DFT results

Task: estimate the HSE06 result for complex of one oxygen vacancy and 2 fluorine atoms near the a-HfO2/a-InGaZnO4 interface (2.0 Å into the amorphous InGaZnO4 from interface 2) (remark: one site in one model; not checked against measurements).
Answer: binding energy (positive if bound) relative to 2 free F atoms (charge 0 before and after) 8.93 eV

Q: What does r2SCAN give for an O vacancy with added 2 F near the interface of La-doped HfO2/SiO2 on Si(001) (0.2 Å into the amorphous HfO2 from interface 2, the first interface of SiO2 with HfO2) (remark: one site in one model; not checked against measurements)?
A: The binding energy (positive if bound) relative to 2 free F atoms (charge 0 before and after) is 12.12 eV.